First-principles data

According to r2SCAN+U+rVV10, Cl₆NbV in R3 has a formation energy of -1.53 eV atom⁻¹.